monoclinic (P21/c) HfO2 with Si on 6.25% of the cation sites, stress-free, one quasi-random Hf30Si2O64 cell by r2SCAN+rVV10 => mass density 9.782 g cm⁻³, effective infrared-active mode frequency 349 cm-1
GaN (wurtzite), Ca content 4.17% and Zr content 4.17% of cation sites, fully relaxed, single Ga<sub>44</sub>Ca<sub>2</sub>Zr<sub>2</sub>N<sub>48</sub> SQS by r2SCAN+rVV10 => mass density 5.925 g cm⁻³, effective polar phonon frequency perpendicular to c 542 cm-1, effective polar optical phonon frequency parallel to the c axis 505 cm-1
w-Al<sub>0.67</sub>Sc<sub>0.33</sub>N:Y with Y at 16.7% of cation sites, (0001) growth plane, -2% biaxial strain, disorder represented by a single quasi-random Al<sub>24</sub>Sc<sub>16</sub>Y<sub>8</sub>N<sub>48</sub> supercell by r2SCAN+rVV10 => mass density 3.830 g cm⁻³, effective polar phonon frequency perpendicular to c 566 cm-1, effective polar optical phonon frequency parallel to the c axis 454 cm-1
hydrogenated amorphous silicon carbonitride (SiCN:H) with 21% H (modelled as Si46N32C26H28), over 5 cells of 132 atoms by r2SCAN+rVV10 (remark: the glass is a bond-switching model) => density 2.45 g/cm³
GaN (wurtzite), Ca content 16.7% and Hf content 16.7% of cation sites, fully relaxed, single Ga<sub>32</sub>Ca<sub>8</sub>Hf<sub>8</sub>N<sub>48</sub> SQS by r2SCAN+rVV10 => mass density 6.274 g cm⁻³, effective polar phonon frequency perpendicular to c 494 cm-1, effective polar optical phonon frequency parallel to the c axis 429 cm-1
P42/nmc tetragonal HfO<sub>2</sub>, Mg on 9.38% of cation sites, compensating O vacancies on 4.69% of O sites, fully relaxed, single Hf<sub>29</sub>Mg<sub>3</sub>O<sub>61</sub> SQS by r2SCAN+rVV10 (remark: the tetragonal cell is distorted, and is tetragonal only on average; nearer to cubic than to tetragonal) => mass density 9.903 g cm⁻³, effective infrared-active mode frequency 268 cm-1
wurtzite-type Al<sub>0.75</sub>Sc<sub>0.25</sub>N containing O at 6.25% of anion sites and charge-balancing cation vacancies at 2.08% of cation sites, fully relaxed, single Al<sub>35</sub>Sc<sub>12</sub>N<sub>45</sub>O<sub>3</sub> SQS by r2SCAN+rVV10 => mass density 3.330 g cm⁻³, effective polar phonon frequency perpendicular to c 623 cm-1, effective polar optical phonon frequency parallel to the c axis 516 cm-1
w-GaN:In with In at 33.3% of cation sites, (0001) growth plane, 0% biaxial strain, disorder represented by a single quasi-random Ga<sub>32</sub>In<sub>16</sub>N<sub>48</sub> supercell by r2SCAN+rVV10 => mass density 6.520 g cm⁻³, effective polar phonon frequency perpendicular to c 517 cm-1, effective polar optical phonon frequency parallel to the c axis 494 cm-1
solid Sn(tBu)2(OAc)2, P21/c molecular crystal with 4 formula units in the primitive unit cell by rev-vdW-DF2 => ρ 1.585 g cm⁻³, lattice parameter along the unique axis 15.342 Å
tetragonal CuAl<sub>2</sub> (I4/mcm), random distribution of Al on the Cu sublattice, 19% of Cu sites, equivalent to 6.2 per 100 total lattice sites by DFT-PBEsol => ρ 4.10 g cm⁻³, ΔV/V<sub>0</sub> vs. the defect-free crystal with equal site count (uncertainty ≥ 0.5 percentage points) 3.2 %
tetragonal (P42/nmc) Hf<sub>0.5</sub>Zr<sub>0.5</sub>O<sub>2</sub> doped with 6.25 at.% Ge (cation basis), epitaxially strained to the (001) plane of the polar phase at 0% biaxial strain, in its own lowest-energy orientation, single Hf<sub>15</sub>Zr<sub>15</sub>Ge<sub>2</sub>O<sub>64</sub> SQS by r2SCAN+rVV10 (remark: the tetragonal cell is distorted, and is tetragonal only on average) => mass density 8.088 g cm⁻³, effective infrared-active mode frequency 211 cm-1
RuAl (Pm-3m), randomly placed Ru vacancies, 6.1 per 100 lattice sites, or 12% of the Ru sites by DFT-PBEsol => ρ 7.35 g cm⁻³, ΔV/V<sub>0</sub> vs. the defect-free crystal with equal site count (uncertainty ≥ 0.5 percentage points) -1.0 %